DFT results

## bare Mo(110) against amorphous Si$_{3}$N$_{4}$ having 4.3 NH$_{2}$ and 4.3 NH sites per nm², initial uptake of bis(tert-butylimido)bis(dimethylamido)molybdenum after the inhibitor acetylacetone (enol) (100 Pa; a full layer wherever it stays), precursor pressure of 10 Pa
transition-state theory on optB88-vdW//r2SCAN+rVV10 (no better than guessing on published processes) results
remark: r2SCAN+rVV10 missed its lab check on sticking probabilities; first steps on ideal surfaces, not a film's selectivity; one patch of a glass that a learned potential made; the limits are for a further step that takes 1 s or no time; the slab has a lower form; this approach missed its lab check on selectivity; uptake on Mo(110) may be too low
lower limit of log10 r$_{uptake}$(Mo(110)) − log10 r$_{uptake}$(Si$_{3}$N$_{4}$) at 150 °C: 10.2
lower limit of log10 r$_{uptake}$(Mo(110)) − log10 r$_{uptake}$(Si$_{3}$N$_{4}$) at 250 °C: 8.0
lower limit of log10 r$_{uptake}$(Mo(110)) − log10 r$_{uptake}$(Si$_{3}$N$_{4}$) at 350 °C: 6.5
upper bound of log_10(r_Mo(110)/r_Si$_{3}$N$_{4}$), r = uptake rate, at 150 °C: 32.1
upper bound of log_10(r_Mo(110)/r_Si$_{3}$N$_{4}$), r = uptake rate, at 250 °C: 25.8
upper bound of log_10(r_Mo(110)/r_Si$_{3}$N$_{4}$), r = uptake rate, at 350 °C: 21.4